DFT results

Crystal & Space group & Method & Calculated density [g/cm3] & ⟨dNN⟩ [Å] & Unit-cell parameter a [Å] & Cell length c [Å] & avg. NN distance at the Pd site (6 neighbors) [Å] \\
\hline
PdMoTe4 & P-3m1 & rev-vdW-DF2 & 7.787 & 2.726 & 3.831 & 11.96 & 2.675 \\